DFT results

Crystal	Space group	System	Method	Remark	Result
a-In-Zn-O (cation ratio In:Zn = 1:1)	-	O atom (bonded to 2 In and 2 Zn; 2.89 Å from the defect) at an O vacancy (charge 0; the missing O was bonded to 1 In and 3 Zn; nearest metals Zn at 1.4 Å, Zn at 1.8 Å, Zn at 1.9 Å, In at 2.3 Å and Zn at 3.0 Å)	r2SCAN	such values missed their lab check; a learned potential made the glass	NQCC C_Q for ¹⁷O -2.25 MHz; EFG tensor asymmetry 0.69
the gas-phase ion-pair formation e⁻ + BFBr2 → BBr2⁺ + F⁻ + e⁻	-	-	r²SCAN-D4//ωB97X-D3(BJ)	not checked against measurements	thermodynamic energy threshold E_thr at 0 K 10.81 eV
gaseous HfMeCl⁻	-	anion of: chloro(methyl)hafnium	ωB97M-V//ωB97X-D3(BJ)	-	ground-state 2S + 1 value 2
a-InGaZnO₄ at a low density of 5.53 g/cm³	-	Zn atom (bonded to 5 O; 3.07 Å from the defect) at interstitial H (charge -1; as a hydroxyl; nearest metals Zn at 2.3 Å, Zn at 2.4 Å, Ga at 3.0 Å, In at 3.0 Å and Zn at 3.0 Å)	r2SCAN	such values missed their lab check; a learned potential made the glass; metals trap two of the electrons, and in HSE06 such forms are almost never as stable as charge +1; includes a lasting rearrangement of the glass	⁶⁷Zn quadrupolar coupling constant C_Q 21.9 MHz; EFG tensor asymmetry 0.57
gas-phase negative ion formation via e⁻ + TaCl₃Br → TaCl₂Br⁻ + Cl	-	-	r²SCAN-D4//ωB97X-D3(BJ)	not checked against measurements	thermodynamic energy threshold E_thr at 0 K 3.08 eV
selenium adatom on free-standing single-layer 1T-PtSe₂	-	-	r²SCAN+rVV10	-	favoured charge state q for E_F in the middle of the gap 0.00 e
H adatom on Ru(0001) already carrying 9.8 NH species/nm²	-	slab cell with a surface area of 1.02 nm²	optB88-vdW//rev-vdW-DF2	the same calculation in rev-vdW-DF2 missed its lab check on clean surfaces	formation energy relative to H₂(g) -0.11 eV; E_ads − E_ads(clean surface), positive if weaker 0.45 eV
amorphous SiO₂ with 4.1 OH per 100 Å² of surface	-	reaction O-H* + Hf(NMe2)4 → O-Hf(NMe2)3* + HNMe2 (Hf(NMe2)4 = tetrakis(dimethylamido)hafnium) at a full inhibitor layer of butylphosphonic acid (bound by BuPO3H2 + OH* → PC4H10O3* + H2O; 3.4 per nm²), less one molecule per cell,, in-plane cell area 1.45 nm²	HSE06-D3(BJ)//r²SCAN+rVV10	not checked against measurements; one patch of a glass that a learned potential made; the separated products may be too high; the slab has a lower form	ΔE_r for non-interacting reactants going to non-interacting products -0.99 eV
an O vacancy near the interface of SiO2 on Si0.75Ge0.25(001) strained to Si	-	2.0 Å into the amorphous SiO2 from interface 1, total charge 0, reaction: Si-Si + H2 → Si-H + H-Si	RPBE	one path at one site in one model; may include a change elsewhere in the stack; the reactants have a lower arrangement; not checked against measurements	energy of the initial state with respect to the neutral site plus free H₂ 0.58 eV
gas-phase reaction Y(SiMe3)3 → Y(SiMe3)2 + SiMe3	-	-	a collision-limit estimate on CCSD(T)//PBE0-D3(BJ)	not checked against measurements	log10 k_∞ (s⁻¹), upper bound, 200 °C -6.1; log10 k_∞ (s⁻¹), upper bound, 300 °C -1.6; log10 k_∞ (s⁻¹), upper bound, 400 °C 1.6
monoclinic ZrO2	P21/c	Au migration by the interstitial mechanism, path: the lowest for long-range travel within one plane, charge +3	r2SCAN	a rival form or path lies close; not checked against measurements	activation energy for migration under hydrostatic strain, volume change -1.5% 4.119 eV; activation energy for migration under hydrostatic strain, volume change +1.5% 3.408 eV; diffusion barrier at -2% equibiaxial strain in the (001) plane 3.297 eV; diffusion barrier at +2% equibiaxial strain in the (001) plane 3.939 eV; E_m under [100] uniaxial stress at -1% strain 3.820 eV; E_m under [100] uniaxial stress at +1% strain 3.709 eV
ion-pair production in the gas phase (e + YI₂(OH) → YI₂⁺ + OH⁻ + e)	-	-	r²SCAN-D4//ωB97X-D3(BJ)	not checked against measurements	thermodynamic energy threshold E_thr at 0 K 10.31 eV